Calculated properties

We ran PET-OMAD-S (machine-learned potential) on Ruddlesden-Popper Ba2SnO4 (I4/mmm) and found that its bulk modulus K is 104 GPa.